Simulation summary

At the r2SCAN+rVV10 with HSE06 band edges level, Sc on Mg's site in Mg2Al2Se5 [P-3m1] (in the growth that favours it most) shows a formation energy (E_F = E_g/2) of -0.54 eV.
According to HSE06, H at an interstitial site (Hᵢ) in y-Y₂Si₂O₇ has a (+/−) level relative to the valence band maximum of 4.22 eV and a (+/−) level's depth below the conduction band minimum of 2.85 eV.
At the HSE06 level, a triclinic CuWO₄(001) slab [P-1] (outermost layer O, subsurface CuO, from the bulk band edges) shows an ionization potential of 8.1 eV.
At the r²SCAN level, the (100) surface of Sc4InAl3 [Pmma] (ending in Sc2InAl over Sc2Al2) shows a work function of 3.9 eV.
At the r2SCAN with HSE06 band edges level, Ba vacancy in Ba2SrUO6 [R-3] (in the growth that favours it most) (remark: The perfect crystal gains by a distortion that a defect or a carrier set off in another calculation, so it is probably unstable at 0 K, and these numbers are for the undistorted form) shows a formation energy at the VBM for charge state 0 of 3.69 eV, a formation energy at the VBM for charge state -1 of 4.52 eV and a formation energy at the VBM for charge state -2 of 5.43 eV.
According to HSE06, a half-Heusler ZrPtSn(100) slab (outermost layer a half-occupied layer of Pt, subsurface ZrSn, from the bulk band edges) has an ionization potential of 4.8 eV.
At the r²SCAN level, an ErMg₂(10-10) slab [P6₃/mmc] (outermost layer Er₂Mg, subsurface 2 Mg) shows an Er surface-atom displacement along the outward normal, referenced to the slab center of -0.25 Å and a Mg surface-atom displacement along the outward normal, referenced to the slab center of 0.12 Å.
At the r2SCAN+U level, a Cs₂KCoF₆(110) slab [Immm] (outermost layer a half-occupied layer of Cs, subsurface F, from the bulk band edges) shows an ionization potential of 5.7 eV.